Computed values

Crystal & Theory & Remark & Result \\
\hline
1L-SnSe2/1L-Bi2Se3 & HSE06 with r2SCAN's spin-orbit shift & - & computed band gap Eg of the bottom layer 0.915 eV; computed band gap Eg of the top layer 1.45 eV \\
Hf3Ge2 (110) grown on InNbO4 (110) & r2SCAN+rVV10 & this method failed a lab check: work of separation & W_sep 3.35 J m-2 \\